Computed values

| Crystal | Symmetry | Method | Remark | Result | measured |
|---|---|---|---|---|---|
| Li4MgAs2 | R-3m, no. 166 | r2SCAN | - | volume per atom 16.3 Å³/atom | - |
| tin hexathiohypodiphosphate | R-3, no. 148 | r2SCAN+rVV10 | the crystal is unstable | energy liberated on incorporation of O2 6.65 eV per molecule | - |
| Hf5Sn2Se12 | C2/m, no. 12 | r2SCAN+rVV10 | - | volume per atom 29.3 Å³/atom | - |
| ZrI2 | Pnma | r2SCAN+rVV10 | - | density 5.91 g/cm³; E_hull (compound itself excluded from the hull) -57 meV/atom; cohesive energy 4.01 eV atom⁻¹ | - |
| Fe3Ge2 | R-3m, no. 166 | PBE | - | net magnetic moment μ 1.02 μB per atom | Fe1.5Ge (alloy, Ni2In type, P63/mmc): saturation moment per atom 0.84 μB |
| CePd2Al3 | P6/mmm, no. 191 | r2SCAN | - | density 6.63 g/cm³; E_hull (compound itself excluded from the hull) -53 meV/atom; cohesive energy 4.69 eV atom⁻¹; electronic DOS g(E_F) 0.59 per eV per atom | - |
| Tl2CuPdCl6 | P2_1, no. 4 | r2SCAN+rVV10 | - | volume per atom 24.8 Å³/atom | - |
| Lu2HgS2F4 | P-3m1, no. 164 | G0W0 with spin-orbit coupling | - | computed band-gap energy 2.92 eV | - |